When unstrained AlNi3 (L12, Pm-3m) is measured, the saturation moment per atom is 0.0575 μB. We ran HSE06 hybrid DFT on γ′-AlNi3 (uniaxially strained by +2% along [001], zero transverse strain) and found that its net moment is 0.31 μB/atom.
When ZrVRu2 in P4/mmm is calculated with r2SCAN meta-GGA, the net moment is 0.26 μB/atom.
We ran SCAN+rVV10 on RuNiMo in P-6m2, No. 187 (lattice parameters set to MoNiCu values) and found that its net moment is 0.06 μB/atom.
When Zr2VMn in R-3m is calculated with v2-sregTM, the net moment is 0.00 μB/atom.
We ran HSE06 hybrid DFT on BiCo2K3O6 in C2/m, No. 12 (remark: not the ground state) and found that its net moment is 0.50 μB/atom.
We ran LDA (VWN) on GaCuNi2 in I-4m2, No. 119 (lattice parameters set to Ni2CuAl values) and found that its net moment is 0.00 μB/atom.
We ran MVS on Ga2ZnCo6V3 in Immm, No. 71 and found that its net moment is 0.44 μB/atom.
We ran DFT (PBEsol) on Al2CuCo3 in P4mm, No. 99 (+1.5% (001) biaxial strain) and found that its net moment is 0.42 μB/atom.
We ran HISS on Fe5Mn in F-43m, No. 216 (at 5 gigapascals) (remark: doubtful: the run may have ended in a false, metastable or unconverged electronic or spin state) and found that its net moment is 3.03 μB/atom.
We ran r2SCAN meta-GGA on Co5AlTa2 in C222, No. 21 (uniaxially strained by +2.4% along [100], zero transverse strain) and found that its net moment is 0.49 μB/atom.
When CrTi2N in R-3m, No. 166 (lattice parameters set to Zr2CrN values) is calculated with HSE06 hybrid DFT, the net moment is 1.17 μB/atom.
We ran MVS on PrIrPt in Imma and found that its net moment is 0.75 μB/atom.
When Co4NiNb in F-43m, No. 216 (lattice parameters set to NbIrCo4 values) is calculated with SOGGA, the net moment is 0.72 μB/atom.
We ran DFT (PBEsol) on CsCl-type PdMn (+5.4% [110]/[001] shear strain) (remark: not the ground state) and found that its net moment is 2.18 μB/atom.
When AlTiSc2 in Fm-3m, No. 225 is calculated with DFT (PBEsol), the net moment is 0.68 μB/atom.
We ran MGGAC on Bi2FeBa3O9 in P-3m1, No. 164 and found that its net moment is 0.30 μB/atom.